Ca4Sn2N (I41/amd) by r²SCAN => colour parameter L* 73, CIELAB red-green coordinate a* 0.00, CIELAB b* -2, CIELAB chroma 2
ordered AlSeI0.5Cl0.5 (Cm, monoclinic) by r2SCAN+rVV10 shifted to the HSE06 gap => refractive index in the long-wavelength limit 2.06, optical permittivity ε_opt 4.24, index of refraction n for 589 nm light 2.13, Δn (long-wavelength limit) 0.099, refractive-index anisotropy at 589 nm 0.110, Abbe number 21
MgMn2V4O12 (C2) by r2SCAN+U => electron effective mass me* at 18° to [101] 7.6 mₑ, electron effective mass me* at 19° to [10−1] 12 mₑ
La2CoCuAg (P21/m) by r²SCAN => second-order elastic constant C44 20.9 GPa, second-order elastic constant C55 19.2 GPa, second-order elastic constant C66 26.0 GPa, second-order elastic constant C15 1.7 GPa, second-order elastic constant C25 8.3 GPa, second-order elastic constant C35 4.4 GPa
Al3CuLa (I4mm, tetragonal) by r²SCAN (remark: metallic, and in good metals electrons carry most of the heat) => electron thermal conductivity ke at 300 K (WF law) 51 W/m-K, Pugh's ductility index (B/G) 1.49, longitudinal acoustic velocity 5.82 km s⁻¹, shear-wave speed cs 3.47 km s⁻¹, average acoustic velocity 3.84 km s⁻¹, ΘD 424 K, theoretical minimum κL 0.98 W/m-K
SnY6As2Se3 (C2/m, monoclinic) by r2SCAN+rVV10 => second-order elastic constant C46 -10.2 GPa
NiCaSrSi (R3m, rhombohedral) by r2SCAN+rVV10 => plasma frequency ωp 3.30 eV, RMS Fermi velocity 3.98 ×10⁵ m/s, interconnect figure of merit ρλ 21.4 ×10⁻¹⁶ Ω m², lowest Drude plasma frequency 1.47 eV, ωp,max 3.90 eV, best-axis ρλ 16.2 ×10⁻¹⁶ Ω m²
Cu3NiO6H6Br2 (R-3m, rhombohedral) by r2SCAN+U => EFG tensor eigenvalue Vzz for H 3.79 ×10²¹ V/m², asymmetry parameter of the electric field gradient at H 0.03, magnitude of e²qQ/h at the H site 0.262 MHz, highest zero-field quadrupole resonance frequency of the H nuclei 0.198 MHz, EFG tensor eigenvalue Vzz for Br 4.46 ×10²¹ V/m², asymmetry parameter of the electric field gradient at Br 0.05
RhY2Si (Amm2, orthorhombic) by r²SCAN => second-order elastic constant C11 118 GPa, second-order elastic constant C12 81.8 GPa, second-order elastic constant C13 82.4 GPa, second-order elastic constant C22 119 GPa, second-order elastic constant C23 65.4 GPa, second-order elastic constant C33 119 GPa
ReCaN2 (P4/mmm, tetragonal) by r²SCAN => bulk resistivity times mean free path along the axis where the product is largest 21.4 ×10⁻¹⁶ Ω m²
Pd3Y7 (P63mc, hexagonal) by r²SCAN => G 18.9 GPa, Young's modulus E 51.2 GPa, negative ratio of transverse to axial strain 0.35, theoretical density 5.76 g/cm³, incompressibility K 57.7 GPa, universal anisotropy factor AU 0.13
Y2ScZrSb4 (P2/m) by r2SCAN+rVV10 => second-order elastic constant C11 132 GPa, second-order elastic constant C12 38.9 GPa, second-order elastic constant C13 56.0 GPa, second-order elastic constant C22 132 GPa, second-order elastic constant C23 55.6 GPa, second-order elastic constant C33 116 GPa
IrMo5Nb6 (Immm, orthorhombic) by r²SCAN => intensity reflection coefficient at 450 nm 56 %, intensity reflection coefficient at 550 nm 60 %, intensity reflection coefficient at 633 nm 65 %, intensity reflection coefficient at 650 nm 65 %
NiPd (R-3m) by r²SCAN => formation energy 0.03 eV per atom
PaScI6 (C2/m, monoclinic) by r2SCAN+rVV10 => effective electron mass m*e (∥ [101]) 0.55 mₑ, effective electron mass m*e (∥ [10−1]) 5.8 mₑ
Tm6FeSb2 (P-62m) by r2SCAN+rVV10 => site-projected moment m(Fe), neglecting 4f moments 2.45 μB
Fe5Nb2TaB2 (P4/mbm, tetragonal) by r²SCAN => tantalum 5d density of states at the Fermi energy per eV per tantalum atom 0.14, niobium 4d density of states at the Fermi energy per eV per niobium atom 0.28, iron 3d density of states at the Fermi energy per eV per iron atom 0.41, boron 2p density of states at the Fermi energy per eV per boron atom 0.089
SnSi2As4 (P-42m, tetragonal) by HSE => calculated direct band gap 0.49 eV, bandgap calculated with spin–orbit coupling (SOC) 0.31 eV, calculated direct band gap with SOC 0.44 eV
IrNi3Sc4 (Pmmm, orthorhombic) by r²SCAN => shortest Sc–Ni distance 2.72 Å, shortest Sc–Ir distance 2.74 Å
K3TeS2 (P-62m) by r2SCAN+rVV10 => conduction-band density-of-states effective mass 2.9 mₑ, effective density of states in the conduction band at 300 K 1.2e+20 cm^-3, energy separation between the two lowest conduction bands 0.65 eV, effective mass of holes 1.4 mₑ, hole DOS effective mass 3.8 mₑ, valence band effective density of states Nv at 300 K 1.9e+20 cm^-3
ScCu2Bi2O4Te2 (I4/mmm, tetragonal) by r2SCAN+rVV10 => absorption cross section per unit volume of a small sphere in water from 400 to 700 nm 5.1 μm²/μm³, absorption cross section per unit volume of a small sphere in water from 700 to 1350 nm 11 μm²/μm³
ordered Na0.75Li0.25TlBr2 (R-3m, rhombohedral) by r2SCAN+rVV10 => energy spacing of the two uppermost valence bands 0.47 eV
Na3AsS4 (sodium thioarsenate) (P-421c, tetragonal) by r²SCAN => shortest As–S distance 2.18 Å, shortest Na–S distance 2.84 Å
NbRb2Cl6 (Fm-3m, cubic) by r2SCAN+rVV10 => conduction-band effective mass 2.70 mₑ
BaAg4As3 (P4/mmm) by r²SCAN => ε2 at 3 eV excluding the intraband (Drude) term 11, ε2 at 5 eV excluding the intraband (Drude) term 7.0
Hg4Na4K3 (Immm, orthorhombic) by r²SCAN => bulk resistivity times mean free path along the axis where the product is largest 72.8 ×10⁻¹⁶ Ω m²
MgB4 (magnesium tetraboride) (Pnma, orthorhombic) by r²SCAN => electron m* (∥ b) 0.26 mₑ, electron effective mass along the c axis 0.52 mₑ, electron effective mass me* along the a direction 2.3 mₑ
Ca3Ga2Ge2 (C2/m) by r²SCAN => unscreened free-carrier plasma energy ħω_p 3.12 eV, lowest bare plasma energy over all polarisations 2.10 eV, ħω of the lowest plasmon 13.21 eV, absorptance averaged over the solar spectrum in the opaque limit 54 %, luminous transmittance T_lum for a 10 nm thin film 32 %, energy width ΔE of the hyperbolic window 0.30 eV
Co5V3 (Cmmm, orthorhombic) by r²SCAN => colour parameter L* 79, CIELAB red-green coordinate a* 1, CIELAB b* -1, CIELAB chroma 1
Ni2MnTa (P4/mmm, tetragonal) by r²SCAN => volume scaling exponent of the magnetic moment 1.51, incompressibility K 200 GPa
K2BaNpS4 (P2/m) by r2SCAN+rVV10 => neptunium site moment 2.95 μB
FeTaZr2 (P4mm, tetragonal) by r²SCAN => ε2 at 0.5 eV excluding the intraband (Drude) term 93, ε2 at 0.75 eV excluding the intraband (Drude) term 67, ε2 at 1 eV excluding the intraband (Drude) term 56, ε2 at 1.25 eV excluding the intraband (Drude) term 46, ε2 at 1.5 eV excluding the intraband (Drude) term 37, ε2 at 2 eV excluding the intraband (Drude) term 25